Computed values

Calculations on Mg3Zr4N7 [C2/m] with r²SCAN+rVV10 yield a K0 of 215 GPa.

With r²SCAN+rVV10, we obtain for In6Te11Se4 [Cm, #8] a K0 of 23 GPa.

Calculations on TeSe2 [C2/m, #12] with r²SCAN+rVV10 yield a K0 of 29 GPa.

Calculations on Ti5Si2P2 [Cmce, #64] with DFT (PBEsol) yield a K0 of 159 GPa.

With DFT (r2SCAN), we obtain for NaCuAl2Te4 [I-4] a K0 of 41 GPa.

With r²SCAN+rVV10, we obtain for WSeS [P31m] a K0 of 47 GPa.

With DFT (r2SCAN), we obtain for Zr3AlN [Cmcm, #63] a K0 of 146 GPa.

With DFT (r2SCAN), we obtain for FeGe2 [I4/mcm] a K0 of 117 GPa.

With DFT (PBEsol), we obtain for CuNb3O8 [P-1, #2] a K0 of 158 GPa.

Calculations on BaLaThCu3Sb4 [I2_12_12_1, #24] with r²SCAN+rVV10 yield a K0 of 74 GPa.

Calculations on MgGa2Te2Se2 [R-3m, #166] with r²SCAN+rVV10 yield a K0 of 32 GPa.

With r²SCAN+rVV10, we obtain for MgGe4Te5 [R-3m] a K0 of 54 GPa.

With DFT (r2SCAN), we obtain for SnAs3 [Pnnm] a K0 of 25 GPa.

Calculations on Sr5Ca4MgTe10 [R-3m, #166] with DFT (r2SCAN) yield a K0 of 38 GPa.

With r²SCAN+U, we obtain for NiO [P-3m1, #164] a K0 of 166 GPa. In experiments on NiO (halite, Fm-3m), the bulk modulus is 199 GPa (static compression).

Calculations on Cs3Sc(BO3)2 [P2_1/c, #14] with DFT (r2SCAN) yield a K0 of 24 GPa.